First-principles data

Calculations on tetragonal Cu2CoSiS4 in I-42m, no. 121 with r2SCAN yield a size of the Co NMR quadrupolar coupling CQ of 50.4 MHz, a highest-frequency Co NQR line of 10.8 MHz, a Vzz at the Si nucleus of 0.25 ×10²¹ V/m², a (Vxx − Vyy)/Vzz at the Si site of 0.04, a Vzz at the S nucleus of 9.93 ×10²¹ V/m² and a (Vxx − Vyy)/Vzz at the S site of 0.28.
Calculations on trigonal BiZrNbO6 in P-31c, no. 163 with r2SCAN yield a size of the Zr NMR quadrupolar coupling CQ of 24.4 MHz, a highest-frequency Zr NQR line of 7.33 MHz, a Vzz at the Nb nucleus of 3.73 ×10²¹ V/m², a (Vxx − Vyy)/Vzz at the Nb site of 0.00, a size of the Nb NMR quadrupolar coupling CQ of 28.9 MHz and a highest-frequency Nb NQR line of 4.81 MHz.
With r²SCAN+rVV10, we obtain for rhombohedral BaSrCuSi in R3m, no. 160 a size of the Sr NMR quadrupolar coupling CQ of 13.6 MHz, a highest-frequency Sr NQR line of 2.26 MHz, a Vzz at the Cu nucleus of 8.20 ×10²¹ V/m², a (Vxx − Vyy)/Vzz at the Cu site of 0.00, a size of the Cu NMR quadrupolar coupling CQ of 43.6 MHz and a highest-frequency Cu NQR line of 21.8 MHz.
Calculations on Na2CoV2O4F6·2H2O in P21/c with r²SCAN+U yield a size of the Co NMR quadrupolar coupling CQ of 89.3 MHz, a highest-frequency Co NQR line of 17.5 MHz, a Vzz at the V nucleus of -6.43 ×10²¹ V/m², a (Vxx − Vyy)/Vzz at the V site of 0.48, a size of the V NMR quadrupolar coupling CQ of 8.08 MHz and a highest-frequency V NQR line of 1.69 MHz.
With r²SCAN+rVV10, we obtain for monoclinic Rb2RuCl4F2 in C2/m, no. 12 a size of the Ru NMR quadrupolar coupling CQ of 183 MHz, a highest-frequency Ru NQR line of 54.9 MHz, a Vzz at the F nucleus of 12.0 ×10²¹ V/m² and a (Vxx − Vyy)/Vzz at the F site of 0.03.
With r²SCAN+rVV10, we obtain for RbAcZnTe3 in P21/m a size of the Zn NMR quadrupolar coupling CQ of 7.44 MHz, a highest-frequency Zn NQR line of 2.23 MHz, a Vzz at the Ac nucleus of 9.62 ×10²¹ V/m² and a (Vxx − Vyy)/Vzz at the Ac site of 0.24.
With r2SCAN, we obtain for HfZrGeC in P-6m2 a size of the Zr NMR quadrupolar coupling CQ of 4.51 MHz, a highest-frequency Zr NQR line of 1.35 MHz, a Vzz at the C nucleus of 0.14 ×10²¹ V/m² and a (Vxx − Vyy)/Vzz at the C site of 0.00.
With r2SCAN, we obtain for orthorhombic SrRh2Ge in Cmcm, no. 63 a size of the Ge NMR quadrupolar coupling CQ of 20.8 MHz and a highest-frequency Ge NQR line of 3.41 MHz.
Calculations on monoclinic NaInI4 in P2_1/c, no. 14 with r²SCAN+rVV10 yield a size of the In NMR quadrupolar coupling CQ of 80.2 MHz and a highest-frequency In NQR line of 12.5 MHz.
Calculations on BaLaCuTe3 in Pnma with r²SCAN+rVV10 yield a size of the La NMR quadrupolar coupling CQ of 6.96 MHz, a highest-frequency La NQR line of 1.43 MHz, a Vzz at the Cu nucleus of -0.96 ×10²¹ V/m², a (Vxx − Vyy)/Vzz at the Cu site of 0.04, a size of the Cu NMR quadrupolar coupling CQ of 5.13 MHz and a highest-frequency Cu NQR line of 2.56 MHz.
With r2SCAN, we obtain for tetragonal Ca2Rh4InSn3 in P-4m2, no. 115 a size of the In NMR quadrupolar coupling CQ of 34.1 MHz and a highest-frequency In NQR line of 5.68 MHz.
Calculations on monoclinic LiCaBrCl2 in P2_1/m, no. 11 with r²SCAN+rVV10 yield a size of the Ca NMR quadrupolar coupling CQ of 0.158 MHz, a highest-frequency Ca NQR line of 0.034 MHz, a Vzz at the Br nucleus of 3.72 ×10²¹ V/m², a (Vxx − Vyy)/Vzz at the Br site of 0.85, a size of the Br NMR quadrupolar coupling CQ of 27.7 MHz and a highest-frequency Br NQR line of 15.4 MHz.
With r²SCAN+rVV10, we obtain for orthorhombic ordered ZrI0.5Br2.5 in Amm2, no. 38 a size of the I NMR quadrupolar coupling CQ of 221 MHz and a highest-frequency I NQR line of 59.0 MHz.
With r2SCAN, we obtain for tetragonal LaPdZn6 in P4/mmm, no. 123 a size of the Pd NMR quadrupolar coupling CQ of 18.2 MHz and a highest-frequency Pd NQR line of 5.45 MHz.
Calculations on cubic Ba4Bi3NiO12 in Im-3m, no. 229 with r²SCAN+U yield a size of the Bi NMR quadrupolar coupling CQ of 235 MHz, a highest-frequency Bi NQR line of 39.2 MHz and a Vzz at the Ni nucleus of 0.00 ×10²¹ V/m².
With r2SCAN, we obtain for tetragonal Ti2Ni2InBi in I-42d, no. 122 a size of the Ni NMR quadrupolar coupling CQ of 11.4 MHz, a highest-frequency Ni NQR line of 6.47 MHz, a Vzz at the In nucleus of -1.68 ×10²¹ V/m², a (Vxx − Vyy)/Vzz at the In site of 0.00, a size of the In NMR quadrupolar coupling CQ of 31.3 MHz and a highest-frequency In NQR line of 5.22 MHz.
With r2SCAN, we obtain for tetragonal Ti2Pd2In in P4_2/mnm, no. 136 a size of the In NMR quadrupolar coupling CQ of 197 MHz and a highest-frequency In NQR line of 32.8 MHz.
Calculations on monoclinic Rb2Au2ThSe4 in C2/m, no. 12 with r²SCAN+rVV10 yield a size of the Th NMR quadrupolar coupling CQ of 1208 MHz and a highest-frequency Th NQR line of 343 MHz.
Calculations on rhombohedral Sc8Ge3BiTe4 in R-3m, no. 166 with r2SCAN yield a size of the Bi NMR quadrupolar coupling CQ of 7.68 MHz and a highest-frequency Bi NQR line of 1.28 MHz.
With r²SCAN+rVV10, we obtain for KBaInBr6 in P-31c a size of the Ba NMR quadrupolar coupling CQ of 36.9 MHz, a highest-frequency Ba NQR line of 18.5 MHz, a Vzz at the In nucleus of -0.15 ×10²¹ V/m², a (Vxx − Vyy)/Vzz at the In site of 0.00, a size of the In NMR quadrupolar coupling CQ of 2.79 MHz and a highest-frequency In NQR line of 0.466 MHz.
With r²SCAN+rVV10, we obtain for monoclinic C30H32Cl2Cu2N6O2S2 in C2/m, no. 12 a size of the O NMR quadrupolar coupling CQ of 9.97 MHz, a highest-frequency O NQR line of 2.93 MHz, a Vzz at the S nucleus of -19.4 ×10²¹ V/m², a (Vxx − Vyy)/Vzz at the S site of 0.20, a size of the S NMR quadrupolar coupling CQ of 32.6 MHz and a highest-frequency S NQR line of 16.4 MHz.
With r2SCAN, we obtain for Mn5Ge3B in P63/mcm a size of the B NMR quadrupolar coupling CQ of 0.391 MHz and a highest-frequency B NQR line of 0.196 MHz.
With r²SCAN+U, we obtain for triclinic Ni2CoSbO6 in P1, no. 1 a size of the Sb NMR quadrupolar coupling CQ of 77.6 MHz and a highest-frequency Sb NQR line of 23.0 MHz.
Calculations on orthorhombic CaCu2GaAl in Imm2, no. 44 with r2SCAN yield a size of the Ga NMR quadrupolar coupling CQ of 16.2 MHz, a highest-frequency Ga NQR line of 8.28 MHz, a Vzz at the Al nucleus of -0.83 ×10²¹ V/m², a (Vxx − Vyy)/Vzz at the Al site of 0.95, a size of the Al NMR quadrupolar coupling CQ of 2.94 MHz and a highest-frequency Al NQR line of 0.784 MHz.
With r²SCAN+rVV10, we obtain for monoclinic KNaYCl5 in C2/c, no. 15 a size of the Na NMR quadrupolar coupling CQ of 1.70 MHz, a highest-frequency Na NQR line of 0.863 MHz, a Vzz at the Y nucleus of 4.82 ×10²¹ V/m² and a (Vxx − Vyy)/Vzz at the Y site of 0.71.
Calculations on NbV2Sn in P4/mmm with r2SCAN yield a size of the V NMR quadrupolar coupling CQ of 4.88 MHz, a highest-frequency V NQR line of 1.04 MHz, a Vzz at the Sn nucleus of -12.2 ×10²¹ V/m² and a (Vxx − Vyy)/Vzz at the Sn site of 0.00.
Calculations on tetragonal TiPt2Cu in I4/mmm, no. 139 with r2SCAN yield a size of the Cu NMR quadrupolar coupling CQ of 16.5 MHz and a highest-frequency Cu NQR line of 8.23 MHz.
Calculations on Rb2BaCaBr6 in P21/c with r²SCAN+rVV10 yield a size of the Ba NMR quadrupolar coupling CQ of 7.95 MHz, a highest-frequency Ba NQR line of 4.21 MHz, a Vzz at the Ca nucleus of 0.41 ×10²¹ V/m², a (Vxx − Vyy)/Vzz at the Ca site of 0.09, a size of the Ca NMR quadrupolar coupling CQ of 0.406 MHz and a highest-frequency Ca NQR line of 0.087 MHz.
Calculations on Ta5Ga2Ge in I4/mcm with r2SCAN yield a size of the Ge NMR quadrupolar coupling CQ of 18.6 MHz and a highest-frequency Ge NQR line of 3.10 MHz.
With r²SCAN+rVV10, we obtain for triclinic C16H28Cl2N4NiO8 in P-1, no. 2 a size of the Cl NMR quadrupolar coupling CQ of 0.311 MHz and a highest-frequency Cl NQR line of 0.163 MHz.
With r²SCAN+U, we obtain for double perovskite Sr2MnReO6 a size of the Mn NMR quadrupolar coupling CQ of 14.6 MHz, a highest-frequency Mn NQR line of 4.35 MHz, a Vzz at the Re nucleus of 12.8 ×10²¹ V/m², a (Vxx − Vyy)/Vzz at the Re site of 0.34, a size of the Re NMR quadrupolar coupling CQ of 599 MHz and a highest-frequency Re NQR line of 176 MHz.
With r²SCAN+rVV10, we obtain for orthorhombic RbK2NaBr4 in Cmcm, no. 63 a size of the K NMR quadrupolar coupling CQ of 1.13 MHz, a highest-frequency K NQR line of 0.572 MHz, a Vzz at the Na nucleus of 0.33 ×10²¹ V/m², a (Vxx − Vyy)/Vzz at the Na site of 0.64, a size of the Na NMR quadrupolar coupling CQ of 0.826 MHz and a highest-frequency Na NQR line of 0.441 MHz.